DFT results

monoclinic (P21/c) ZrO2 with Ca on 3.12% of the cation sites and compensating vacancies on 1.56% of the O sites, clamped to the polar phase's (001) plane at +1% biaxial strain, in its own lowest orientation, one quasi-random Zr31CaO63 cell
functional: r2SCAN+rVV10
β: 99.0 °
volume per cation: 35.34 Å³
average biaxial film stress σ<sub>f</sub> (compressive negative): 2.9 GPa

amorphous In-Ga-Zn-O (In:Ga:Zn = 1:3:2), O atom (bonded to 1 In and 2 Ga; 3.65 Å from the defect) at interstitial H (charge +1; as a hydroxyl; nearest metals Ga at 2.5 Å, In at 2.6 Å, Zn at 2.7 Å, Ga at 2.9 Å and Ga at 3.3 Å)
functional: LAK on r2SCAN geometries
remark: such values missed their lab check; a learned potential made the glass
C_Q(¹⁷O): 4.24 MHz

bare Cu(111) versus methylated amorphous SiO2 (a model of SiOCH), with 2.8 Si-CH3 and 1.4 OH per nm², initial uptake of bis(ethylcyclopentadienyl)ruthenium after the inhibitor hexamethyldisilazane (100 Pa; a full layer wherever it stays), precursor at 10 Pa
functional: transition-state theory on rev-vdW-DF2//r2SCAN+rVV10 (no better than guessing on published processes)
remark: this method missed its lab check on sticking probabilities; first steps on ideal surfaces, not a film's selectivity; one patch of a glass that a learned potential made; the limits are for a further step that takes 1 s or no time; the slab may have a lower form; this approach missed its lab check on selectivity; uptake on Cu(111) may be too high
log10 uptake-rate ratio, Cu(111) over SiOCH, at 150 °C (lower bound): 23.0
log10 uptake-rate ratio, Cu(111) over SiOCH, at 250 °C (lower bound): 17.7
log10 uptake-rate ratio, Cu(111) over SiOCH, at 350 °C (lower bound): 14.2
upper limit of log10 of the uptake rate on Cu(111) over that on SiOCH at 150 °C: 25.2
upper limit of log10 of the uptake rate on Cu(111) over that on SiOCH at 250 °C: 19.4
upper limit of log10 of the uptake rate on Cu(111) over that on SiOCH at 350 °C: 15.6

4H-SiC(11-20), otherwise H-terminated, reaction C2H5* → H* + C2H4(g) (β-hydride elimination; the group's β H atom goes to the Si atom that bore the alkyl) at two bonded surface atoms (Si-C2H5 and C-H), surface cell area 1.07 nm²
functional: HSE06-D3(BJ)//r2SCAN+rVV10 with a ωB97M-V cluster correction
remark: not checked against measurements
E<sub>rxn</sub> to fully separated products: 1.53 eV
surface reaction energy excluding product desorption: 1.30 eV
ΔE<sub>des</sub> of the gaseous product: 0.23 eV

the gas-phase reaction AlHBr2 → AlBr + HBr
functional: transition-state theory on ωB97M(2)//PBE0-D3(BJ) with Lindemann falloff
remark: the same calculation in ωB97M-V missed its lab check on main-group rates
lg(k/s⁻¹) at 300 °C in 100 Pa of N<sub>2</sub>: -13.1

AlMe3 adsorbed on bare AlN(10-10), coverage 1.08 per nm², reacted: split into AlC2H6 (on Al and N) and CH3 (on Al), 1 Al-C bond opened
functional: ωB97M-V//r2SCAN+rVV10
remark: not checked against measurements; counts from the monomer, though the vapour can be largely dimers; other products may be lower
reaction energy for chemisorption from the gas, with reaction at the surface (negative = exothermic): -3.55 eV

reaction Ru(tmm)(CO)3* → Ru(CH2C(CH)CH2)(CO)3* + H* on Ru(0001) precovered with 10.1 H per nm², 1.59 nm² cell, tmm: trimethylenemethane
functional: rev-vdW-DF2
remark: the search may have missed a lower arrangement of the layer
r(C···H) of the scissile bond in the transition structure: 1.57 Å
magnitude of the imaginary frequency at the transition state in the rigid-slab approximation: 793 cm-1
net Bader charge of the adsorbate at the transition state: -0.71 e
zero-point energy contribution to the forward activation barrier: -0.16 eV

HF on a free-standing MoS<sub>2</sub> monolayer, undissociated, 0.72 molecules/nm²
functional: ωB97M-V//r2SCAN+rVV10
remark: not checked against measurements
binding energy to the surface (negative if bound): -0.13 eV

C<sub>2</sub>H<sub>4</sub>* → 2 CH<sub>2</sub>* on Al-terminated Al<sub>3</sub>Ti(110)
functional: rev-vdW-DF2
remark: not checked against measurements
ΔE<sub>rxn</sub> (species adsorbed separately): -0.24 eV

gas-phase dissociation ZrCpF3⁺ → ZrCpF2 + F⁺
functional: ωB97M-V//ωB97X-D3(BJ)
remark: not checked against measurements
reaction energy for dissociation at 0 K: 14.63 eV

gaseous Bi(OtBu)3, name: tris(tert-butoxo)bismuth
functional: r2SCAN-D4//ωB97X-D3(BJ)
remark: not checked against measurements
ionisation energy (vertical): 8.02 eV
adiabatic ionisation potential (AIP): 7.98 eV
electron affinity E(optimized neutral) − E(optimized anion): 0.90 eV
vertical detachment energy of the anion: 2.18 eV

Si(111)–SiO<sub>2</sub> interface, Si atom (bonded to 4 O at 1.60 to 1.63 Å; 6.0 Å into the amorphous SiO2 from the interface) in a stack
functional: PBEsol ΔSCF on HSE06 geometries
remark: atoms' shifts narrowly missed their lab check; one small model of the interface; the frozen core made Si's shifts 12% too large in test molecules; includes this model's interface dipole
Si 2p XPS peak shift towards higher binding energy from the average position inside the elemental silicon: 3.42 eV
initial-state shift ΔE<sub>B</sub> of the Si 2p level relative to its mean in the interior of the silicon: 1.07 eV
final-state screening component of the Si 2p XPS shift from the mean line in the bulk-like region of the Si: 2.35 eV